Calculations on a substitutional nitrogen impurity at the phosphorus site paired with an interstitial hydrogen atom in zinc blende gallium phosphide (charge 0, spin 1/2, about C3v symmetry, nucleus: P with 4 Ga at 2.33 to 2.36 Å, 2.33 Å from the atom with the most spin, mean of 3 alike) with hybrid DFT (HSE06) (remark: the isotropic part lacks core polarization) yield an isotropic hfcc a(³¹P) of 58.0 MHz and a b(³¹P) (A∥ = a + 2b) of 12.3 MHz.